Formula & Space group & Case & Functional & Remark & Result \\
\hline
Br(ads) layer on Si/Ti-terminated TiSi$_{2}$(131) (C54 structure with a < b < c) & - & in-plane cell area 1.11 nm² & rev-vdW-DF2 & - & φ (coverage 4.5 nm⁻²) 5.46 eV; layer-averaged Bader charge of the adsorbates at a surface density of 4.5 nm⁻² -0.49 e; φ (coverage 5.4 nm⁻²) 5.40 eV; layer-averaged Bader charge of the adsorbates at a surface density of 5.4 nm⁻² -0.49 e; φ (coverage 7.2 nm⁻²) 5.39 eV; layer-averaged Bader charge of the adsorbates at a surface density of 7.2 nm⁻² -0.51 e \\
Me-amd overlayer on the Ru(10-11) surface & - & 0.93 nm² cell, Me-amd: N,N'-dimethylacetamidinate & rev-vdW-DF2 & a forced packing, past saturation & φ (coverage 4.3 nm⁻²) 2.28 eV; layer-averaged Bader charge of the adsorbates at a surface density of 4.3 nm⁻² -0.51 e \\
SiH$_{3}$ adsorbed on Co/Si-terminated CoSi(100) & - & in-plane cell area 1.17 nm² & rev-vdW-DF2 & - & φ (coverage 6.8 nm⁻²) 4.80 eV; layer-averaged Bader charge of the adsorbates at a surface density of 6.8 nm⁻² 0.06 e; φ (coverage 8.5 nm⁻²) 4.68 eV; layer-averaged Bader charge of the adsorbates at a surface density of 8.5 nm⁻² -0.01 e \\
Mo(111) slab with a BH adsorbate layer & - & in-plane cell area 1.2 nm² & rev-vdW-DF2 & - & φ (coverage 20.0 nm⁻²) 4.62 eV; layer-averaged Bader charge of the adsorbates at a surface density of 20.0 nm⁻² -0.32 e; φ (coverage 22.5 nm⁻²) 4.71 eV; layer-averaged Bader charge of the adsorbates at a surface density of 22.5 nm⁻² -0.28 e \\
an adlayer of CHC on Mo/N-terminated β-Mo2N(001) & - & 1.08 nm² cell & rev-vdW-DF2 & - & φ (coverage 5.6 nm⁻²) 4.12 eV; layer-averaged Bader charge of the adsorbates at a surface density of 5.6 nm⁻² -1.25 e; φ (coverage 6.5 nm⁻²) 4.28 eV; layer-averaged Bader charge of the adsorbates at a surface density of 6.5 nm⁻² -1.16 e; φ (coverage 7.4 nm⁻²) 4.26 eV; layer-averaged Bader charge of the adsorbates at a surface density of 7.4 nm⁻² -0.98 e \\
an adlayer of atomic Al on Al-terminated γ-TiAl(110) & - & 1.37 nm² cell & rev-vdW-DF2 & lies above a mixture of thinner and denser layers in rev-vdW-DF2 & φ (coverage 13.1 nm⁻²) 4.42 eV; layer-averaged Bader charge of the adsorbates at a surface density of 13.1 nm⁻² -0.04 e; φ (coverage 15.3 nm⁻²) 4.40 eV; layer-averaged Bader charge of the adsorbates at a surface density of 15.3 nm⁻² -0.04 e \\
NbP & I41md & free-standing 0.66 nm diameter [110] nanowire, 10 atoms per repeat, as Nb5P5 & r2SCAN meta-GGA & this method missed its lab check on elements' work functions; partly reconstructed from the ideal cut & WF 4.41 eV \\
copper (Cu) & Fm-3m & suspended (111)-oriented film, 1.45 nm in thickness,, thickness of 7 atomic planes & RPBE on rescaled r2SCAN geometries & this method missed its lab check on elements' work functions & WF 4.57 eV \\